{"compound": "AlRe8Ti3", "space_group": "P3m1, No. 156", "system": "-3% biaxial strain in the (0001) plane", "method": "PET-OMat-S (machine-learned potential)", "volume [Å³/atom]": 15.9}
{"compound": "TiNb7", "space_group": "I4/mmm, No. 139", "method": "PET-OMat-S (machine-learned potential)", "volume [Å³/atom]": 18.1}
{"compound": "C2H6Hg", "space_group": "P21/c, No. 14", "system": "at 0.5 GPa", "method": "r2SCAN+D3(BJ)", "volume [Å³/atom]": 10.1}
{"compound": "CS2", "space_group": "Pbcn, No. 60", "system": "at 0.5 GPa", "method": "r2SCAN+D3(BJ)", "volume [Å³/atom]": 24.7}